Task: estimate the LDA result for Ga2TeS (Fmmm) (at 4.5 GPa).
Answer: calculated band gap 0.00 eV